According to r2SCAN+rVV10//rev-vdW-DF2, H* on Rh(111) with 4.0 pre-adsorbed N* per nm² (supercell area of 1.01 nm²) (remark: the same calculation in rev-vdW-DF2 missed its lab check on clean surfaces; the slab's lower magnetic state isn't used) has a formation energy (against H2(g)) of -0.47 eV and a change in adsorption energy from the clean surface (positive if weaker) of 0.16 eV.
At the RPBE level, boron at the coincidence-lattice interface of rhodium (111) with the nitrogen-terminated (111) face of TiN (A = 1.00 nm² per solute, coincidence lattice of 16:13 surface meshes, azimuthal rotation 13.9°, TiN strained by -0.4% and -0.4%) (remark: the same calculation in r2SCAN missed its lab check; an idealized interface, with no sites tried inside the TiN) shows a Rice-Wang change in the work of separation per solute atom (negative if embrittling) (solute on the TiN fracture surface) of -1.19 eV.
According to r2SCAN+rVV10, a Pca2_1 Hf0.5Zr0.5O2(001) ferroelectric capacitor with Si-terminated MoSi2(001) electrodes under short-circuit boundary conditions (8 cation planes thick, ordered alloy, tetragonal MoSi2 strained to fit the film, abrupt single-domain model, polarization counted from cubic fluorite, planes counted from the interface that the polarization points away from) (remark: not checked against measurements) has a mean cation Bader charge in cation plane 1 of 2.55 e, a mean cation Bader charge in cation plane 2 of 2.67 e, a mean cation Bader charge in cation plane 3 of 2.67 e, a mean cation Bader charge in cation plane 4 of 2.67 e, a mean cation Bader charge in cation plane 5 of 2.67 e and a mean cation Bader charge in cation plane 6 of 2.67 e.
According to rev-vdW-DF2//r2SCAN+rVV10, the reaction Ru(PhEt)(Et-chd) → Ru(PhEt)* + Et-chd (Ru(PhEt)(Et-chd) = (1-ethyl-1,4-cyclohexadiene)(ethylbenzene)ruthenium) at a full inhibitor layer of acetylacetone (enol) (bound by Hacac + NH2* → C5H7O2* + NH3; 3.4 per nm²), less one molecule per cell, on amorphous Si3N4 with 4.3 NH2 and 4.3 NH per nm² (1.16 nm² cell) (remark: not checked against measurements; its edge-sharing tetrahedra may be unusually reactive; one patch of a glass that a learned potential made; the slab has a lower form) has a reaction energy (from the separated reactants to the separated products) of 2.31 eV.
According to B2GP-PLYP-D3(BJ)//ωB97X-D3(BJ), the gas-phase dissociative electron attachment e⁻ + In(NHMe) → In + NHMe⁻ (remark: not checked against measurements) has a thermochemical threshold energy at 0 K of 2.39 eV.
According to r2SCAN+rVV10//rev-vdW-DF2, CH3NCCH2(ads) on RuAl(100) with Al termination (remark: the same calculation in rev-vdW-DF2 missed its lab check) has an adsorption energy (negative if bound) of -2.48 eV and a formation energy (against CH4(g), NH3(g) and H2(g)) of 3.21 eV.
At the PBE0-D3(BJ) level, gaseous Co(CF3)(CO)4 shows a shortest Co-C distance (centre to ligand) of 1.796 Å, a longest Co-C distance (centre to ligand) of 1.972 Å, an intrinsic atomic orbital charge on the central Co of 0.66 e and a Bader charge on the central Co of 0.65 e.
At the rev-vdW-DF2//r2SCAN+rVV10 level, the reaction Ti(NMe2)4 → Ti(NMe2)3* + NMe2* (dissociative adsorption) on unpassivated Cu(111) surface (0.88 nm² supercell) (remark: r2SCAN+rVV10 missed its lab check on barriers; crowded by its periodic images) shows an activation barrier (from the adsorbed state) of 0.69 eV, a transition-state energy (relative to the separated reactants) of -0.28 eV, a reverse barrier of 0.29 eV and an overall barrier (largest rise from any state to a later one) of 0.69 eV.
According to scalar-relativistic MP2, the isolated neutral Be–Ne diatomic system (head-on approach along the lowest potential curve found, at the stated c.m. energy) (remark: not checked against measurements) has a distance of closest approach (at 1000 eV) of 0.1995 Å and a distance of closest approach (at 3000 eV) of 0.1052 Å.
At the rev-vdW-DF2 level, the (101) Rh2Si surface (space group Pnma) (outer planes as cut: Rh/Si/Si/Rh at depths of 0.0/0.2/1.3/1.5 Å, axes: 5.5 × 3.9 × 7.4 Å) (remark: not checked against measurements) shows a work function of 4.75 eV.
According to ωB97M-V/C-PCM//B3LYP-D4, the aqueous cleavage of the Si-Sb bond of SiH2(OH)-SbH2 (a cluster model of antimony-doped silicon) by OH⁻ (with 3 extra explicit water molecules and 1 M etchant, via an associative route) (remark: this method missed its lab check; the change with temperature is unreliable) has a log10 of the Eyring rate per bond in s⁻¹ (80 °C, 1 mol/L of etchant) of 5.0.
According to LAK + Boltzmann transport with a constant mean free path, BaNi2Si2 (space group Cmcm) (r2SCAN-optimized geometry with lattice parameters b < a < c) (remark: the same calculation in r2SCAN missed its lab check; the mean Hall coefficient's sign depends on the scattering that is assumed) has an ordinary weak-field Hall coefficient at 295 K (negative if electron-like) (field along a) of -0.293 ×10⁻¹⁰ m³/C, an ordinary weak-field Hall coefficient at 295 K (negative if electron-like) (field along b) of 5.41 ×10⁻¹⁰ m³/C, an ordinary weak-field Hall coefficient at 295 K (negative if electron-like) (field along c) of -7.02 ×10⁻¹⁰ m³/C and an ordinary weak-field Hall coefficient at 295 K (negative if electron-like) (averaged over directions) of -0.635 ×10⁻¹⁰ m³/C.
At the r2SCAN level, an O atom (neighbours Ga at 1.98 Å (which has 4 O), Ga at 2.09 Å (4 O), In at 2.14 Å (6 O), In at 2.28 Å (5 O); 2.52 Å from the defect) at an O vacancy holding two H (charge 0; as two H on metals; the missing O was bonded to 1 In and 3 Ga; nearest metals Ga at 2.1 Å, Ga at 2.1 Å, In at 2.3 Å, Ga at 2.8 Å and In at 3.5 Å) in amorphous indium-gallium oxide (1:5 In:Ga) (remark: not checked against measurements; a learned potential made the glass; with the core hole its sign may differ) shows an initial-state O 1s binding-energy shift (relative to its element's mean in the defect-free film) of -0.11 eV and an initial-state O 1s binding-energy shift (relative to the same atom without the defect) of -0.51 eV.
At the transition-state theory on optB88-vdW//r2SCAN+rVV10 level, the reaction Hf(OtBu)4 → Hf(OtBu)3* + OtBu* (Hf(OtBu)4 = tetrakis(tert-butoxo)hafnium) on bare Pt(111) slab (in-plane cell area 1.67 nm², pressure of the gas 10 Pa) (remark: r2SCAN+rVV10 missed its lab check on sticking probabilities; its electronic state is in doubt; the product can fall back, so it assumes a further step that takes 1 s; the saddle may be that of another motion; with estimated vibrations) shows a log10 of the net rate per site in s⁻¹, ignoring competing reactions (150 °C) of -0.3, a log10 of the net rate per site in s⁻¹, ignoring competing reactions (250 °C) of -0.4, a log10 of the net rate per site in s⁻¹, ignoring competing reactions (350 °C) of -0.5 and a log10 of the net rate per site in s⁻¹, ignoring competing reactions (450 °C) of -2.5.
According to PBEsol, a silicon vacancy defect in dizirconium silicide (space group I4/mcm) (remark: the same calculation in r2SCAN missed its lab check on diffusion in compounds) has an effective formation energy (stoichiometric crystal at 300 °C) of 2.44 eV.
According to LAK on r2SCAN geometries, an In atom (neighbours O at 2.12, 2.15, 2.16, 2.20 and 2.28 Å; nearest metal Ga at 3.19 Å; 2.05 Å from the defect) at an O vacancy (charge +1; the missing O was bonded to 3 In; nearest metals In at 1.9 Å, In at 2.0 Å, In at 2.2 Å, Zn at 3.1 Å and In at 3.2 Å) in amorphous InGaZnO4 (remark: a learned potential made the glass; it may ionize in a larger cell; this form is never the stable one in HSE06) has a net s spin on the atom (in its PAW sphere) of 0.010 electrons, a net p spin on the atom (in its PAW sphere) of 0.007 electrons and a net d spin on the atom (in its PAW sphere) of 0.006 electrons.
According to r2SCAN+rVV10, the WCl6/Si(100) adsorption system, bare p(2×2) substrate with buckled dimers (associative (non-dissociative) adsorption at 0.85 nm⁻²) (remark: partly dissociated, with a bond stretched by over 18%; at best metastable, as a reacted form is lower in r2SCAN+rVV10) has a shortest bond from adsorbate Cl to surface Si of 2.16 Å and a largest change in W-Cl bond length on adsorption of 0.474 Å.
According to r2SCAN+rVV10, the reaction Si-N + HBr → Si-Br + H-N of one molecule with one Si-N bond in amorphous Si2N2O (at one 1.78 Å bond picked as typical, with the attacked Si bonded to 1 O and 3 N, and the leaving N to 3 Si at angles of 123° and 123° to the bond) (remark: this method missed its lab check on reaction energies; a learned potential made the glass; the molecule splits at another bond first; the attacked bond doesn't fully break) has a reaction energy (from the free gas and the empty glass, negative if favourable) of 1.89 eV.
At the detailed balance with unit sticking on r2SCAN+rVV10//rev-vdW-DF2 level, Al(CH3CH(CH2)CH3)2(CH2CHCH2) adsorbed on Al/Ni-terminated NiAl(110) (remark: the same calculation in rev-vdW-DF2 missed its lab check on binding energies; some starts fell apart, so it may be short-lived) shows a log10 of the desorption rate constant in s⁻¹ (200 °C) of -0.1, a log10 of the desorption rate constant in s⁻¹ (300 °C) of 3.2 and a log10 of the desorption rate constant in s⁻¹ (400 °C) of 5.5.
At the HSE06 on r2SCAN+rVV10 geometries level, HfO2 doped with 12.5% V (cation-site basis) in the polar orthorhombic Pca2_1 phase, with 3.12% cation vacancies (cation-site basis) as charge compensation (no applied stress, one SQS realization with cell contents Hf27V4O64) (remark: not checked against measurements) shows a calculated band gap (counting any defect levels) of 3.44 eV.
At the HSE06-D3(BJ)//r2SCAN+rVV10 level, the reaction H(g) + Cl* → HCl(g) (abstraction by a radical) at a surface Ge atom next to Ge on Si(001)-2x1:Cl (2.36 nm² supercell) (remark: not checked against measurements) shows an adsorption energy before reaction (negative if bound) of -0.02 eV, a reaction energy (from the separated reactants to the separated products) of -0.84 eV, a reaction energy (from the separated reactants to the adsorbed products, before desorption) of -1.13 eV and a desorption energy of the gaseous product of 0.30 eV.
According to PBEsol at r2SCAN's lattice, the oxygen self-interstitial paired with substitutional carbon on the silicon site in alpha-quartz silicon(IV) oxide (space group P3221) (charge state +1, C1 symmetry) has a mean distance from C to 3 O neighbours (for the defect's C) of 1.290 Å and a bond length O-O (at the defect) of 1.335 Å.
According to transition-state theory with Eckart tunneling on r2SCAN-D4//ωB97X-D3(BJ), the gas-phase ligand exchange SnCl4 + Al(CH3)3 → Sn(CH3)Cl3 + Al(CH3)2Cl (remark: not checked against measurements; overstated, as the saddle lies below the reactants) has a log10 of the rate constant in cm³ molecule⁻¹ s⁻¹ (100 °C, high-pressure limit) of -14.1, a log10 of the rate constant in cm³ molecule⁻¹ s⁻¹ (200 °C, high-pressure limit) of -14.2, a log10 of the rate constant in cm³ molecule⁻¹ s⁻¹ (300 °C, high-pressure limit) of -14.3 and a log10 of the rate constant in cm³ molecule⁻¹ s⁻¹ (400 °C, high-pressure limit) of -14.2.
According to PBEsol on r2SCAN geometries, a single interstitial Ru atom in a-Ga2O3 (q = +4, EF = Eg/2 above the VBM, average of the lowest-energy sites of all cells) (remark: not checked against measurements; a learned potential made the glass) has a solution energy (against bulk Ru) of 0.82 eV and a solution energy (against a free Ru atom) of -6.95 eV.